{"compound": "gas-phase ligand exchange Ru(CH3)Cp(CO)2 + AlCl3 → Ru(CH3)Cl(CO)2 + AlCpCl2", "method": "ωB97X-D3(BJ)", "Ru–C bond distance (reacting bond, first reactant) [Å]": 2.25, "MBO(Ru–C) for the reacting bond in the first reactant": 1.84, "atomic charge of Ru in the first reactant from Hirshfeld population analysis [e]": 0.33, "length of the aluminum–chlorine bond that reacts in the second reactant [Å]": 2.07, "MBO of the reacting Al–Cl bond in reactant 2": 1.27, "charge on the aluminum centre in the second reactant by Hirshfeld partitioning [e]": 0.54}
{"compound": "transition state of the gas-phase protolysis Ru(CH3)Cp(CO)2 + HBr → RuCpBr(CO)2 + CH4", "system": "step 1 of 2 on the singlet surface", "method": "ωB97X-D3(BJ)", "Ru–C distance (bond broken in the reaction) [Å]": 2.28, "Mayer bond order of the reaction's scissile Ru–C bond": 0.64, "H–Br distance (bond broken in the reaction) [Å]": 1.85, "Mayer bond order of the reaction's scissile H–Br bond": 0.48, "Ru–Br distance (bond formed in the reaction) [Å]": 3.52, "Mayer bond index of the Ru-Br bond that the reaction creates": 0.10}